Calculated properties

r²SCAN+rVV10 gives an unsupported 6-cation-layer Hf₀.₅Zr₀.₅O₂ (001) slab cleaved from the antipolar Pbca phase (indexed using lattice parameters 10.0, 5.2 and 5.1 Å, alternating planes of hafnium and zirconium, uptake of 2 HF per 53 Å² cell on each face) (remark: not checked against measurements; the bare film is only metastable) an integral adsorption energy per HF, starting from the uncovered film (negative for exothermic uptake) of -2.986 eV.